Compound & Symmetry & Case & Functional & Result \\
\hline
BeCdS2 & Pna21 & - & DFT (r2SCAN) & λ (r2SCAN, 0.1 holes/atom) 0.45; Allen–Dynes log-average phonon frequency (0.1 holes/atom, r2SCAN) 21.1 meV; anisotropic T_c at a doping of 0.1 holes per atom (r2SCAN) 1.4 K; r2SCAN T_c for p-type doping of 0.1 holes per atom 1.4 K \\
HgBiCs2I6 & P21/c & - & r2SCAN+rVV10 & compression modulus 18 GPa \\
Zn2MgTe3 & Cc & temperature: 300 & hybrid DFT (HSE06) & HSE06 BTE lattice thermal conductivity κ_L in the best-conducting direction at 300 K 12.87 W/(m·K); isotopically pure mean κ_L at 300 K (HSE06, BTE) 12.44 W/(m·K); relative weight of the four-phonon channel in the scattering of phonons that carry heat, from HSE06-based Boltzmann transport at 300 K 19.4 %; cutoff MFP giving half of the total lattice thermal conductivity at 300 K by the BTE with the HSE06 hybrid functional 396.6 nm; lattice thermal conductivity κ_a at 300 K (Boltzmann transport, HSE06 hybrid functional) 12.50 W/(m·K); HSE06 phonon thermal conductivity in the b direction at 300 K from Boltzmann transport theory 11.73 W/(m·K) \\
Ti2GeN & P63/mmc & - & DFT (r2SCAN) & formation energy from the elements -1.3 eV/atom \\
HgAg4I6 & Cc & - & hybrid DFT (HSE06) & theoretical direct band gap 1.81 eV \\
Mg2Ag6In & P42/mnm & - & DFT (PBEsol) & shear modulus G 27 GPa; Young's modulus E 74 GPa \\
Mo3Nb & Immm & - & DFT (r2SCAN) & current spin polarization P (majority minus minority) 0.00 %; min. plasma freq. over all directions 6.95 eV; largest principal value of the plasma frequency tensor 7.78 eV; bulk resistivity times mean free path, ρ_0λ 8.0 10⁻¹⁶ Ω m²; resistivity times electron mean free path along the axis where the product is smallest 7.2 10⁻¹⁶ Ω m²; resistivity–mean free path product along the least favorable axis 9.3 10⁻¹⁶ Ω m² \\
TlNaS2 & R-3m & - & r2SCANh & atomic volume 22 Å^3/atom \\
Ag3SbO4 & P4122 & - & DFT (r2SCAN) & magnetization M 0.0 μ_B/atom \\
Ca3VO6 & Cmc21 & - & HSE06, on the structure from r2SCAN & high-frequency relative permittivity 5.67 \\
Hf2(CN2)N2 & P-3m1 & - & hybrid DFT (HSE06) & lattice thermal conductivity κ_a at 300 K (Boltzmann transport, HSE06 hybrid functional) 3.44 W/(m·K); HSE06 phonon thermal conductivity in the b direction at 300 K from Boltzmann transport theory 3.44 W/(m·K); lattice thermal cond. κ_latt ∥ c (T = 300 K, HSE06, Boltzmann eq.) 3.25 W/(m·K); cutoff MFP giving half of the total lattice thermal conductivity at 300 K by the BTE with the HSE06 hybrid functional 9.4 nm; isotopically pure mean κ_L at 300 K (HSE06, BTE) 3.38 W/(m·K); relative weight of the four-phonon channel in the scattering of phonons that carry heat, from HSE06-based Boltzmann transport at 300 K 22.0 % \\
Mg3Si4O12 & Cc & - & hybrid DFT (HSE06) & theoretical direct band gap 5.52 eV \\
Zn6Cu16Si7 & Fm-3m & - & DFT (r2SCAN) & compression modulus 130 GPa \\
GaSiO3 & P21 & - & DFT (PBEsol) & formation energy from the elements -2.3 eV/atom \\
Hf2YB6 & P6/mmm & - & DFT (r2SCAN) & chroma C* 1; CIELAB L* 73; b* 0.5; minimum plasma frequency over polarization directions 3.37 eV; fraction of incident solar radiation absorbed by a flat surface 50 %; visible light transmission (VLT) at 10 nm film thickness 29 % \\
Ni13Fe3 & P4/mmm & - & DFT (r2SCAN) & shear modulus G 105 GPa; Young's modulus E 271 GPa \\